Simulation summary

MACE-MPA-0 (machine-learned potential) gives tetragonal Gd4MnFe3Si4 (I-42m) a shear modulus (VRH average) of 48.34 GPa, a polycrystalline Young's modulus (Hill) of 121.5 GPa, a maximum zone-centre phonon frequency ω_max of the modelled cell of 353.0 cm^-1, a formation energy referenced to the P4/nmm phases of GdMnSi and GdFeSi of 4.190 meV/atom, a VRH Poisson's ratio of 0.257 and a v_L (polycrystal) of 4.483 km/s.

GGA-PBEsol gives Se substituting for Cl (12-fold site) in Ba2SrCl6 (P-62m) (1 in 36) a substitutional energy of 3.52 eV.